First-principles data

According to transition-state theory on HSE06-D3(BJ)//r2SCAN+rVV10, the reaction O-H* + SiH3(NiPr2) → O-SiH3* + HNiPr2 (first ligand exchange) on α-quartz SiO2(10-10) hydroxylated with 7.6 vicinal silanols per square nanometre (in-plane supercell area 1.31 nm²) (remark: r2SCAN+rVV10 missed its lab check on barriers) has a common logarithm of the rate constant in s⁻¹ for going from an intermediate over the barrier at 100 °C of 11.4, a common logarithm of the rate constant in s⁻¹ for going from an intermediate over the barrier at 200 °C of 11.7, a common logarithm of the rate constant in s⁻¹ for going from an intermediate over the barrier at 300 °C of 11.9 and a common logarithm of the rate constant in s⁻¹ for going from an intermediate over the barrier at 400 °C of 12.0.
According to transition-state theory on RPBE//r2SCAN+rVV10, the reaction SiH2CH3* → SiH(CH3)* + H* (decomposition of an adsorbed fragment; the group's H moves to a surface Ge atom that is bonded to its site, and its Si atom bonds to a surface Ge atom that is bonded to its site) at neighbouring atoms of two dimers in one row (Ge-SiH2CH3 and Ge-H) on Ge(001)-(2×1) with no spectator adsorbates around the reaction site (in-plane supercell area 2.56 nm²) (remark: r2SCAN+rVV10 missed its lab check on barriers; a state with two lone dangling bonds may have a lower, spin-polarized form; the reference surface relaxed to a lower form) has a base-10 logarithm of the barrier-crossing rate constant in s⁻¹ at 300 °C of 7.0, a base-10 logarithm of the barrier-crossing rate constant in s⁻¹ at 400 °C of 7.8 and a base-10 logarithm of the barrier-crossing rate constant in s⁻¹ at 500 °C of 8.5.
According to transition-state theory on RPBE//r2SCAN+rVV10, the reaction SiHCl2* → SiHCl* + Cl* (decomposition of an adsorbed fragment; the group's Cl moves to a surface Si atom that is three or more bonds from its site, and its Si atom bonds to a surface Si atom that is two bonds from its site) at the two atoms of one dimer (Si-SiHCl2 and Si-H) on Si(001)-(2×1) with no spectator adsorbates around the reaction site (in-plane supercell area 2.36 nm²) (remark: r2SCAN+rVV10 missed its lab check on barriers; a state with two lone dangling bonds may have a lower, spin-polarized form; the reference surface relaxed to a lower form) has a base-10 logarithm of the barrier-crossing rate constant in s⁻¹ at 400 °C of 7.1, a base-10 logarithm of the barrier-crossing rate constant in s⁻¹ at 600 °C of 8.3, a base-10 logarithm of the barrier-crossing rate constant in s⁻¹ at 800 °C of 9.1 and a base-10 logarithm of the barrier-crossing rate constant in s⁻¹ at 1000 °C of 9.6.
At the transition-state theory on rev-vdW-DF2//r2SCAN+rVV10 level, the reaction SiHCl* → SiCl* + H* (decomposition of an adsorbed fragment; the group's H moves to a surface Si atom that is two bonds from its site) bridging the two atoms of one dimer (Si and Si) on otherwise clean Si0.5Ge0.5(001)-(2×1) coherently strained to Si (−2.0% strain) (in-plane supercell area 2.36 nm²) (remark: r2SCAN+rVV10 missed its lab check on barriers; one random arrangement of the alloy) shows a base-10 logarithm of the barrier-crossing rate constant in s⁻¹ at 400 °C of 5.8, a base-10 logarithm of the barrier-crossing rate constant in s⁻¹ at 600 °C of 7.5, a base-10 logarithm of the barrier-crossing rate constant in s⁻¹ at 800 °C of 8.6 and a base-10 logarithm of the barrier-crossing rate constant in s⁻¹ at 1000 °C of 9.3.